Relaxed structures from a DFT study of these cases:
- bulk polar (Pca21) Hf0.5Zr0.5O2; ordered alloy, stress-free
- bulk bcc W; stress-free
- a shorted capacitor of polar (Pca21) Hf0.5Zr0.5O2 (001) between W(110) electrodes; 8 cation planes thick, ordered alloy, bcc W strained to fit the film, abrupt single-domain model

They can include metastable forms, forms that only their symmetry keeps from distorting, and reference structures, such as a clean host or a free molecule. Many lattices were held, and may come from another functional. Learned potentials proposed many of the starting structures, and made any amorphous part.

A periodic stack of film and electrode (21 Hf, 99 O, 6 V, 55 W and 21 Zr atoms), relaxed in r2SCAN+rVV10 with its third lattice vector free:
202
Lattice="5.2453 0 0 0.0046 15.1053 0 -0.4935 -1.6465 31.319" pbc="T T T"
Zr 2.513 7.55 0.021
Hf 5.089 10.028 0.079
O 3.36 0.941 0.644
O 0.736 6.628 0.58
O 3.367 10.995 0.629
O 0.74 1.565 0.745
O 3.417 5.976 0.756
O 0.794 11.632 0.793
O 1.389 8.993 1.112
O 4 13.608 1.136
O 3.988 3.532 1.177
O 1.343 4.046 1.177
O 4.023 8.615 1.197
O 1.363 14.104 1.157
Zr 2.764 -0.04 2.472
Hf 0.152 2.619 2.494
Zr 2.779 4.934 2.527
Hf 0.15 7.617 2.47
Zr 2.755 10.022 2.487
Hf 0.155 12.714 2.494
O 1.92 6.679 3.115
O 4.534 10.99 3.144
O 4.543 0.92 3.171
O 1.921 1.663 3.172
O 4.557 5.939 3.19
O 1.911 11.724 3.182
O 3.86 3.574 3.743
O 1.208 3.997 3.742
O 3.834 8.625 3.708
O 1.184 9.021 3.681
O 3.842 13.67 3.707
O 1.206 14.082 3.717
Hf 5.055 -0.077 5.011
Zr 2.433 2.613 5.046
Hf 5.061 4.948 5.036
Zr 2.439 7.642 5.009
Hf 5.054 9.987 4.995
Zr 2.438 12.688 5.024
O 3.279 5.906 5.641
O 3.292 10.949 5.639
O 3.29 0.884 5.665
O 0.658 1.634 5.696
O 0.658 6.676 5.661
O 0.653 11.708 5.665
O 4.004 8.607 6.246
O 1.358 9.035 6.231
O 3.998 3.574 6.278
O 1.355 4 6.28
O 4.007 13.651 6.252
O 1.357 14.071 6.253
Zr 2.769 -0.067 7.545
Hf 0.16 7.661 7.532
Zr 2.779 9.992 7.534
Hf 0.152 12.693 7.528
Hf 0.157 2.638 7.556
Zr 2.784 4.974 7.565
O 1.948 6.723 8.136
O 1.934 11.743 8.143
O 4.55 0.915 8.21
O 1.925 1.666 8.193
O 4.58 5.924 8.165
O 4.556 10.969 8.172
O 3.872 3.581 8.806
O 1.221 4.007 8.81
O 3.865 8.611 8.779
O 1.222 9.047 8.773
O 3.854 13.656 8.779
O 1.211 14.074 8.779
Hf 5.057 -0.079 10.045
Hf 5.055 9.977 10.045
Zr 2.447 2.638 10.087
Hf 5.061 4.96 10.086
Zr 2.436 7.648 10.073
Zr 2.428 12.671 10.052
O 3.253 5.871 10.615
O 0.626 6.728 10.625
O 3.298 0.889 10.717
O 3.269 10.932 10.653
O 0.622 11.737 10.654
O 0.673 1.624 10.754
O 3.998 3.559 11.338
O 1.365 4.005 11.335
O 3.995 8.608 11.313
O 1.336 9.063 11.306
O 3.992 13.656 11.297
O 1.345 14.071 11.306
Hf 0.134 12.689 12.543
Zr 2.762 -0.083 12.566
Hf 0.182 2.62 12.593
Zr 2.812 5.001 12.612
Hf 0.188 7.664 12.571
Zr 2.791 9.988 12.581
O 4.7 5.821 12.997
O 2.042 6.828 12.985
O 1.947 11.789 13.073
O 1.954 1.656 13.244
O 4.582 10.938 13.158
O 4.532 0.914 13.325
O 1.275 3.988 13.84
O 3.905 8.578 13.829
O 1.264 9.087 13.846
O 3.838 13.654 13.818
O 3.948 3.548 13.858
O 1.185 14.081 13.854
Hf -0.124 5.018 15.004
Zr 2.342 12.616 15.023
Hf 4.968 -0.152 15.126
Zr 2.566 2.594 15.072
Zr 2.451 7.659 15.069
Hf -0.203 9.945 15.075
O 3.191 5.787 15.182
O 0.535 6.887 15.26
O 3.093 10.764 15.428
O 0.502 11.774 15.574
O 0.636 1.687 15.674
O 3.285 0.846 15.877
O 1.551 3.992 16.328
O 3.795 13.486 16.281
O 4.126 3.69 16.421
O 3.986 8.63 16.418
O 1.285 9.063 16.446
O 1.255 13.994 16.433
V 0.344 2.697 17.201
V 2.956 5.122 17.304
V 0.256 7.608 17.347
V 2.798 10.03 17.281
V 0.005 12.665 17.379
V 2.69 -0.337 17.464
O 4.521 6.048 17.474
O 1.867 6.61 17.461
O 4.154 11.193 17.678
O 1.488 11.393 17.974
O 4.657 -0.596 18.147
O 1.623 1.174 18.055
O 4.316 1.966 18.28
O 0.627 4.163 18.559
O 2.775 8.598 18.567
W 4.747 5.679 19.548
W 1.974 7.006 19.535
W 1.516 9.848 19.644
W 0.701 0.084 19.661
W 2.897 1.596 19.696
W 2.366 4.317 19.728
W 4.46 8.447 19.694
W 4.039 11.23 19.724
W 1.238 12.536 19.694
W 3.558 13.866 19.726
W -0.003 2.856 19.951
W 3.413 6.352 21.846
W 0.6 7.71 21.842
W 2.029 -0.529 21.901
W 4.382 0.787 21.892
W 1.511 2.197 21.928
W 3.877 3.615 21.922
W 1.022 4.994 21.909
W 2.969 9.089 21.877
W 0.127 10.466 21.892
W 2.527 11.826 21.916
W -0.334 13.194 21.923
W 3.447 -1.244 24.125
W 0.578 0.139 24.108
W 2.96 1.52 24.104
W 0.082 2.898 24.103
W 2.448 4.282 24.129
W 4.851 5.656 24.089
W 2.013 7.018 24.084
W 4.406 8.392 24.092
W 1.548 9.752 24.098
W 3.928 11.124 24.117
W 1.074 12.495 24.113
W 1.983 -0.563 26.295
W 4.394 0.826 26.282
W 1.52 2.194 26.294
W 3.887 3.594 26.319
W 1.039 4.967 26.321
W 3.419 6.308 26.341
W 0.559 7.675 26.296
W 2.949 9.052 26.307
W 0.11 10.467 26.347
W 2.483 11.806 26.345
W -0.393 13.179 26.353
W 3.389 -1.155 28.439
W 2.91 1.418 28.373
W 0.14 2.931 28.381
W 4.453 8.399 28.442
W 1.619 9.696 28.383
W 1.971 6.871 28.542
W 0.482 0.127 28.553
W 2.478 4.18 28.567
W 4.768 5.49 28.576
W 3.907 11.028 28.598
W 1.028 12.612 28.556
O 0.851 8.333 29.804
O 3.689 7.085 29.905
O 2.852 12.55 29.903
O 0.168 1.712 30.062
O 2.776 2.598 30.08
O 0.076 11.735 30.153
Zr 1.893 0.971 31.277
Hf 4.528 3.27 31.262
Zr 1.92 11.022 31.266
Hf 4.559 13.404 31.299

A periodic stack of film and electrode (21 Hf, 99 O, 6 V, 55 W and 21 Zr atoms), relaxed in r2SCAN+rVV10 with its third lattice vector free:
202
Lattice="5.2453 0 0 0.0046 15.1053 0 -2.2975 -1.6335 31.8021" pbc="T T T"
V 5.014 0.083 0.004
V 0.33 9.66 0.157
V 2.947 2.641 0.335
O 3.141 5.976 0.503
O 0.518 6.487 0.614
O 3.427 1.002 0.715
O 0.583 11.343 0.721
O 3.242 11.105 0.812
O 0.812 1.067 0.918
O 4.273 3.508 1.084
O 1.708 3.564 1.16
O 4.381 8.81 1.164
O 1.91 13.441 1.189
O 4.522 13.917 1.199
O 1.614 8.844 1.262
Zr 2.915 4.921 2.407
Zr 2.903 14.869 2.424
Hf 0.309 2.481 2.487
Hf 0.295 7.583 2.459
Zr 2.909 9.87 2.52
Hf 0.279 12.579 2.463
O 4.628 5.876 3.13
O 1.996 6.543 3.149
O 2.005 1.476 3.207
O 4.583 0.87 3.261
O 4.622 10.927 3.26
O 1.956 11.523 3.251
O 3.968 3.502 3.647
O 1.332 3.902 3.652
O 3.985 8.477 3.701
O 3.948 13.531 3.674
O 1.308 13.965 3.664
O 1.333 8.898 3.766
Hf -0.05 4.85 4.95
Hf -0.066 -0.179 4.982
Zr 2.597 2.482 4.962
Zr 2.563 7.529 5.016
Hf -0.051 9.89 5.011
Zr 2.564 12.54 4.995
O 3.436 5.813 5.648
O 3.44 0.796 5.714
O 0.815 1.497 5.697
O 0.801 6.532 5.696
O 3.427 10.848 5.712
O 0.804 11.561 5.743
O 4.166 3.48 6.208
O 1.515 3.864 6.203
O 4.15 13.539 6.232
O 1.505 13.934 6.226
O 4.141 8.501 6.252
O 1.501 8.897 6.278
Zr 2.897 -0.188 7.52
Hf 0.284 2.506 7.495
Zr 2.899 4.852 7.499
Hf 0.283 7.546 7.53
Zr 2.903 9.884 7.55
Hf 0.277 12.579 7.524
O -0.575 0.809 8.217
O 2.039 1.534 8.189
O -0.574 5.84 8.204
O 2.048 6.572 8.189
O -0.572 10.874 8.239
O 2.043 11.605 8.206
O 3.969 3.478 8.753
O 1.324 3.883 8.753
O 3.979 8.503 8.795
O 1.331 8.911 8.81
O 3.97 13.545 8.774
O 1.327 13.949 8.774
Hf -0.066 -0.196 10.034
Zr 2.563 2.5 10.029
Hf -0.062 4.845 10.027
Zr 2.56 7.536 10.07
Hf -0.065 9.867 10.068
Zr 2.563 12.56 10.053
O 3.411 0.771 10.704
O 0.784 1.517 10.716
O 3.411 5.8 10.695
O 0.783 6.555 10.736
O 3.408 10.828 10.72
O 0.78 11.588 10.726
O 4.129 3.47 11.294
O 1.489 3.879 11.286
O 4.128 8.491 11.336
O 4.134 13.534 11.304
O 1.485 13.946 11.303
O 1.482 8.914 11.352
Hf 0.278 2.507 12.534
Zr 2.901 -0.196 12.56
Zr 2.899 4.859 12.563
Hf 0.295 7.547 12.594
Zr 2.917 9.888 12.606
Hf 0.282 12.567 12.562
O -0.564 0.789 13.223
O 2.044 1.545 13.192
O -0.536 5.794 13.202
O 2.082 6.61 13.209
O -0.527 10.823 13.219
O 2.079 11.649 13.18
O 3.986 3.451 13.84
O 1.341 3.876 13.814
O 3.982 13.523 13.832
O 1.332 13.962 13.839
O 4.012 8.479 13.877
O 1.366 8.935 13.918
Hf -0.075 4.809 15.046
Hf -0.1 -0.197 15.073
Zr 2.55 2.445 15.057
Zr 2.56 7.556 15.13
Hf -0.076 9.881 15.119
Zr 2.521 12.607 15.086
O 3.426 5.792 15.637
O 3.366 10.832 15.597
O 0.762 11.624 15.643
O 3.348 0.703 15.651
O 0.741 1.512 15.747
O 0.77 6.574 15.66
O 1.46 3.791 16.344
O 4.059 3.498 16.426
O 4.057 8.578 16.426
O -1.154 13.5 16.391
O 1.385 14.014 16.413
O 1.417 8.86 16.572
Hf 0.134 7.415 17.535
Hf 0.242 2.532 17.555
Zr 2.813 4.851 17.576
Zr 2.871 10.046 17.563
Hf 0.289 12.598 17.581
Zr 2.94 -0.36 17.657
O 2.239 11.972 17.904
O 0.881 5.583 18.022
O -0.388 10.72 17.951
O -1.03 1.105 18.099
O 3.456 6.73 18.053
O 1.582 1.163 18.497
W 0.836 5.277 20.017
W -0.238 10.707 20.003
W 2.243 12.197 19.993
W -1.073 1.19 20.147
W 3.311 6.726 20.066
W 1.639 -0.217 20.163
W 1.433 2.575 20.152
W 3.766 3.932 20.195
W -0.679 13.535 20.181
W 0.37 8.071 20.339
W 2.694 9.408 20.328
W 3.167 -0.894 22.329
W 0.335 0.502 22.337
W 2.723 1.86 22.332
W -0.111 3.256 22.33
W 2.264 4.638 22.327
W -1.583 11.493 22.341
W 0.8 12.824 22.315
W -0.602 5.983 22.37
W 1.772 7.321 22.389
W -1.099 8.738 22.398
W 1.285 10.155 22.381
W 1.762 -0.199 24.53
W -1.089 1.167 24.537
W 1.307 2.548 24.531
W -1.561 3.92 24.537
W -0.619 13.543 24.531
W 0.821 5.291 24.554
W 3.22 6.667 24.581
W 0.355 8.045 24.59
W 2.719 9.411 24.573
W -0.158 10.789 24.569
W 2.237 12.176 24.556
W 0.301 0.487 26.748
W 2.709 1.859 26.734
W -0.131 3.235 26.72
W 2.269 4.589 26.735
W -1.604 11.499 26.741
W 3.17 -0.902 26.786
W -0.616 5.98 26.784
W 1.748 7.331 26.813
W -1.121 8.693 26.838
W 1.263 10.092 26.804
W 0.786 12.869 26.762
W -0.17 10.766 28.827
W 1.729 -0.231 28.895
W -1.063 1.153 28.924
W 1.325 2.492 28.895
W -1.502 3.901 28.901
W 0.879 5.135 28.932
W 2.751 9.358 28.909
W 2.174 12.059 29.025
W -0.674 13.443 29.02
W -2.061 6.497 29.064
W 0.371 7.865 29.102
O -1.869 -0.261 30.167
O -0.795 9.391 30.22
O 1.151 13.472 30.218
O 0.578 1.139 30.32
O 2.856 2.614 30.321
O 2.101 8.033 30.333
O 1.09 11.015 30.466
O -1.655 12.372 30.566
O -0.819 7.006 30.677
V 2.343 4.277 31.07
V -0.341 5.249 31.187
V -0.077 10.502 31.783
